First-principles data

HZO in Pc, monoclinic, vacancy–Si complex (v_O–Si_Hf), polar orthorhombic phase, Hf and Zr in alternate (001) planes, charge -1, spin 1/2, on the O site with 2 Hf and 1 Zr at a mean 2.11 Å, about C1 symmetry, nucleus: O with 1 Si at 1.72 Å and 2 Zr at 2.09 to 2.22 Å, 1.72 Å from the atom with the most spin by HSE -> isotropic ¹⁷O hyperfine constant A_iso -6.60 MHz, anisotropic part b of the ¹⁷O hyperfine interaction (A∥ = a_iso + 2b) -4.13 MHz, quadrupolar coupling constant χ of oxygen-17 -3.46 MHz, asymmetry parameter η 0.77, net spin within the atom's Voronoi cell 0.043 electrons, s-projected spin magnetization within the atom's PAW sphere 0.001 electrons
hafnia in Pca21, orthorhombic, vacancy–Y complex (v_O–Y_Hf), charge 0, spin 1/2, on the O site with 3 Hf at a mean 2.10 Å, about C1 symmetry, nucleus: O with 4 Hf at 2.04 to 2.25 Å, 5.46 Å from the atom with the most spin by PBEsol on HSE06 geometries (remark: the electron may be partly the host's own) -> isotropic ¹⁷O hyperfine constant A_iso -9.82 MHz, anisotropic part b of the ¹⁷O hyperfine interaction (A∥ = a_iso + 2b) -1.61 MHz, quadrupolar coupling constant χ of oxygen-17 -1.07 MHz, net spin within the atom's Voronoi cell 0.011 electrons
α-aluminum oxide in R-3c, rhombohedral, N–Mg complex (N_O–Mg_Al), charge +3, spin 1/2, about C1 symmetry, nucleus: O with 1 N at 1.34 Å and 2 Al at 1.90 to 2.10 Å, 1.34 Å from the atom with the most spin by DD-PBE0 on HSE06 geometries -> isotropic ¹⁷O hyperfine constant A_iso -19.0 MHz, anisotropic part b of the ¹⁷O hyperfine interaction (A∥ = a_iso + 2b) -30.1 MHz, quadrupolar coupling constant χ of oxygen-17 -12.7 MHz, net spin within the atom's Voronoi cell 0.155 electrons
C-type yttria, vacancy–N complex (v_Y–N_O), charge -3, spin 1/2, on the Y site with 6 O at a mean 2.28 Å, about C1 symmetry, nucleus: O with 4 Y at 2.22 to 2.38 Å, 2.89 Å from the atom with the most spin by PBEsol on HSE06 geometries -> isotropic ¹⁷O hyperfine constant A_iso -4.72 MHz, anisotropic part b of the ¹⁷O hyperfine interaction (A∥ = a_iso + 2b) -4.56 MHz, quadrupolar coupling constant χ of oxygen-17 -1.05 MHz, net spin within the atom's Voronoi cell 0.030 electrons
monoclinic ZrO2 in P21/c, Sc on Zr's site next to a vacancy of O, charge 0, spin 1/2, on the O site with 3 Zr at a mean 2.09 Å, about C1 symmetry, nucleus: O with 4 Zr at 2.11 to 2.28 Å, 4.97 Å from the atom with the most spin by PBEsol on HSE06 geometries -> isotropic ¹⁷O hyperfine constant A_iso -5.93 MHz, anisotropic part b of the ¹⁷O hyperfine interaction (A∥ = a_iso + 2b) -1.25 MHz, net spin within the atom's Voronoi cell 0.010 electrons
rutile tin dioxide in P42/mnm, tetragonal, Y at the Sn position, charge +1, spin 1, about C2v symmetry, nucleus: O with 2 Sn at 2.16 Å and 1 Y at 2.40 Å, with the most spin, mean of 2 alike by PBEsol on HSE06 geometries (remark: not a gapped ground state in this method) -> isotropic ¹⁷O hyperfine constant A_iso -9.54 MHz, anisotropic part b of the ¹⁷O hyperfine interaction (A∥ = a_iso + 2b) -37.6 MHz, quadrupolar coupling constant χ of oxygen-17 -5.50 MHz, net spin within the atom's Voronoi cell 0.526 electrons
β-Ga2O3 in C2/m, Ca on Ga's site next to interstitial H, charge +1, spin 1/2, on the Ga site with 6 O at a mean 2.00 Å, about C1 symmetry, nucleus: O with 3 Ga at 1.84 to 1.98 Å, 2.78 Å from the atom with the most spin by DD-PBE0 on HSE06 geometries -> isotropic ¹⁷O hyperfine constant A_iso -14.4 MHz, anisotropic part b of the ¹⁷O hyperfine interaction (A∥ = a_iso + 2b) -11.1 MHz, quadrupolar coupling constant χ of oxygen-17 4.18 MHz, net spin within the atom's Voronoi cell 0.062 electrons
argutite (germania), Mo at the Ge position, charge +1, spin 1/2, about D2h symmetry, nucleus: O with 3 Ge at 1.87 to 1.91 Å, 4.42 Å from the atom with the most spin, mean of 8 alike by PBEsol on HSE06 geometries -> isotropic ¹⁷O hyperfine constant A_iso -0.98 MHz, anisotropic part b of the ¹⁷O hyperfine interaction (A∥ = a_iso + 2b) -0.51 MHz, quadrupolar coupling constant χ of oxygen-17 7.78 MHz, net spin within the atom's Voronoi cell 0.002 electrons
antiferrodistortive STO, Cr at the Ti position, charge 0, spin 1, about C1 symmetry, nucleus: O with 1 Ti at 1.89 Å, 1 Cr at 2.01 Å and 2 Sr at 2.65 to 2.67 Å, 2.01 Å from the atom with the most spin by r2SCAN on HSE06 geometries (remark: some of the distortion may be the host's own; in a test radical the isotropic part was over 25% off the all-electron value) -> isotropic ¹⁷O hyperfine constant A_iso 0.62 MHz, anisotropic part b of the ¹⁷O hyperfine interaction (A∥ = a_iso + 2b) -1.39 MHz
alpha-quartz silica in P3221, trigonal, Na–Ga complex (Na_i–Ga_Si), charge +1, spin 1/2, about C1 symmetry, nucleus: O with 2 Si at 1.59 to 1.62 Å, 2.61 Å from the atom with the most spin by DD-PBE0 on HSE06 geometries (remark: HSE06, which gave the structure, may spread the hole too far) -> isotropic ¹⁷O hyperfine constant A_iso -1.36 MHz, anisotropic part b of the ¹⁷O hyperfine interaction (A∥ = a_iso + 2b) -3.81 MHz, quadrupolar coupling constant χ of oxygen-17 -5.38 MHz, net spin within the atom's Voronoi cell 0.017 electrons
hexagonal La2O3 in P-3m1, Ge on La's site next to N on O's site, charge +3, spin 1/2, on the O site with 4 La at a mean 2.39 Å, about C1 symmetry, nucleus: O with 5 La at 2.42 to 2.99 Å, 3.08 Å from the atom with the most spin by HSE -> isotropic ¹⁷O hyperfine constant A_iso -6.43 MHz, anisotropic part b of the ¹⁷O hyperfine interaction (A∥ = a_iso + 2b) -4.47 MHz, quadrupolar coupling constant χ of oxygen-17 0.98 MHz, asymmetry parameter η 0.30, net spin within the atom's Voronoi cell 0.026 electrons, s-projected spin magnetization within the atom's PAW sphere 0.001 electrons
magnesium oxide, vacancy–Ti complex (v_Mg–Ti_Mg), charge -2, spin 1, about C2v symmetry, nucleus: O with 5 Mg at 2.02 to 2.11 Å and 1 Ti at 2.20 Å, 2.2 Å from the atom with the most spin, mean of 2 alike by DD-PBE0 on HSE06 geometries -> isotropic ¹⁷O hyperfine constant A_iso 0.98 MHz, anisotropic part b of the ¹⁷O hyperfine interaction (A∥ = a_iso + 2b) 1.63 MHz, quadrupolar coupling constant χ of oxygen-17 -0.28 MHz, net spin within the atom's Voronoi cell 0.055 electrons